Computed values

compound	functional	shortest distance across [Å]	interface dipole [eV]
413 MAX phase AlTi4N3(0001)/orthorhombic CaNb2O4(010) interface	r2SCAN+rVV10	3.48	2.60